Computed values

Crystal & Space group & Case & Method & Remark & Result \\
\hline
an O vacancy holding one H in amorphous In-Ga-Zn oxide (In:Ga:Zn = 5:1:6) & - & charge 0, with H bonded to In at 1.88 Å, In at 2.01 Å, In at 2.15 Å, and 2.45 Å from the nearest O & r2SCAN & a learned potential made the glass & Bader charge of H -0.50 e \\
H_O (one H on an O site) in amorphous InGaZnO$_{4}$ & - & H bound to Ga/In at 1.64/2.07 Å, q = 0, no O closer to H than the one at 2.49 Å & r2SCAN & a learned potential made the glass & Bader charge of H -0.48 e \\
Ag & Fm$\bar{3}$m & H at an interstitial site, most stable position, H coordination: 6 Ag & r2SCAN & - & Bader charge of H -0.20 e; Bader volume of H 3.7 Å³ \\
O vacancy holding one H in amorphous In-Ga-Sn-Zn oxide (In:Ga:Sn:Zn = 2:1:1:2) & - & H bound to Zn/Sn at 1.81/1.90 Å, q = 0, no O closer to H than the one at 2.72 Å & r2SCAN & a learned potential made the glass & Bader charge of H -0.49 e \\